Simulation summary

B2GP-PLYP-D3(BJ)//ωB97X-D3(BJ) gives the gas-phase dissociative ionization e⁻ + MoCl3(NCMe) → MoCl3 + MeCN⁺ + 2 e⁻ (NCMe: acetonitrile) (remark: not checked against measurements) a thermochemical threshold E$_{th}$(0 K) of 12.88 eV.

PBE0-D3(BJ)//ωB97X-D3(BJ) gives the gas-phase dissociative electron attachment e⁻ + CHBrI2 → CHBrI + I⁻ (remark: not checked against measurements) a thermochemical threshold E$_{th}$(0 K) of -1.11 eV.